At the LDA level, Mg2AgInTe4 (space group I-42m) shows an electron band mass of 0.10 m_0. According to MS0, ScGaCO (space group P6$_3$mc) has an electron band mass of 0.81 m_0. At the r²SCAN level, Ag$_2$FeInO$_4$ (space group C2/m) shows an electron band mass of 0.46 m_0. According to rSCAN, CsK$_2$Br$_3$ (space group I4/mmm) has an electron band mass of 0.39 m_0.